Q: What does r²SCAN give for NaPd3H4 [Cmmm]?
A: The calculated band gap is 0.00 eV.

Task: estimate the r²SCAN result for orthorhombic In$_{3}$Ca$_{2}$I$_{7}$ [Immm, orthorhombic] (remark: or more).
Answer: electron mass in the heaviest direction 50 mₑ and hole mass in the heaviest direction 50 mₑ

Q: What does HSE06, on the structure from r2SCAN+rVV10, of the electrons alone, at long wavelengths give for orthorhombic CsPH$_{2}$ [Amm2, orthorhombic]?
A: The refractive index in HSE06 is 1.897 and the birefringence in HSE06 is 0.086.

Task: estimate the r²SCAN result for hexagonal VPbS$_{2}$ [P6$_{3}$/mmc, hexagonal].
Answer: density 6.47 g/cm³, energy above competing phases 113 meV/atom, cohesive energy 4.23 eV/atom and states at Fermi level 0.35 per eV per atom

Task: estimate the r²SCAN result for monoclinic SbAsO$_{4}$ [P2$_{1}$/m, monoclinic].
Answer: highest vibration at Γ, without the longitudinal shift 896 cm⁻¹, strongest Raman line between 120 and 400 cm⁻¹ 377 cm⁻¹, scattering efficiency of the strongest Raman line between 120 and 400 cm⁻¹ 246.5 10⁻⁹ per cm and steradian, scattering efficiency of all the Raman lines between 120 and 400 cm⁻¹, longitudinal ones aside 651.5 10⁻⁹ per cm and steradian and share of the strongest Raman line between 120 and 400 cm⁻¹ in the spectrum's area 14 %

Task: estimate the r²SCAN result for orthorhombic YO$_{4}$I [Pca2$_{1}$, orthorhombic].
Answer: volume 14.1 Å³/atom

Task: estimate the r²SCAN result for Ruddlesden-Popper Zn$_{2}$K$_{3}$F$_{7}$.
Answer: electronic permittivity 2.16, lowest optical vibration at Γ 65 cm⁻¹ and highest vibration at Γ, with the longitudinal shift 484 cm⁻¹

Q: What does HSE06 give for tetragonal PbCaPoTe [P4/mmm, tetragonal]?
A: The calculated band gap is 0.97 eV.

Q: What does LAK give for monoclinic AlMg$_{4}$NaP$_{4}$ [C2/m, monoclinic]?
A: The volume is 19.8 Å³/atom.

Q: What does Boltzmann equation in PET-MAD, on a structure that the potential relaxed and DFT didn't give for orthorhombic BeLi$_{2}$GeO$_{4}$ [Pmn2$_{1}$, orthorhombic] (temperature: 300)?
A: The mean lattice thermal conductivity at 300 K by the Boltzmann equation in a learned potential is 27.40 W/(m K), the lattice thermal conductivity in its best direction at 300 K by the Boltzmann equation in a learned potential is 34.12 W/(m K), the lattice thermal conductivity in its worst direction at 300 K by the Boltzmann equation in a learned potential is 17.3 W/(m K), the ratio of the best direction's lattice thermal conductivity to the worst's at 300 K by the Boltzmann equation in a learned potential is 1.97, the mean lattice thermal conductivity with one isotope of each element at 300 K by the Boltzmann equation in a learned potential is 29.23 W/(m K) and the mean width of the phonons, as a share of their frequency, at 300 K by the Boltzmann equation in a learned potential is 0.6 %.

Q: What does r²SCAN give for tetragonal SnKO$_{2}$F [P4/mmm, tetragonal]?
A: The lowest optical vibration is 102 cm⁻¹ and the width of negative permittivity between 30 and 330 cm⁻¹ is 87 cm⁻¹.

Q: What does r²SCAN give for LaLuAl2O6 [Pmn21]?
A: The net magnetic moment is 0.00 μB/atom.

Q: What does r²SCAN give for tetragonal In$_{2}$MgLu [I4/mmm, tetragonal]?
A: The volume is 23.4 Å³/atom.

Task: estimate the a fit to the RPA's screening (on r2SCAN's bands) result for tetragonal AgLiBr$_{2}$ [I$\bar{4}$2d, tetragonal].
Answer: inverse range of the screening 1.19 Å⁻¹

Q: What does r²SCAN give for tetragonal AuBaSi$_{3}$ [I4mm, tetragonal]?
A: The net magnetic moment is 0.00 μB/atom.

Q: What does a learned potential, at 300 K with vibrations, on a structure that the potential relaxed and DFT didn't give for tetragonal GaZn$_{2}$Ir$_{5}$B$_{2}$ [P4/mbm, tetragonal]?
A: The volume at 300 K with vibrations by a learned potential is 12.67 Å³ per atom.